DFT results

DFT (LDA) gives NaLi7O4 [Imm2] (remark: doubtful: it includes the strain energy of another functional's geometry) an energy of mixing ΔE<sub>mix</sub> (reference states: Li<sub>2</sub>O and Na<sub>2</sub>O, both in space group P42/mnm) of 24.79 meV/atom.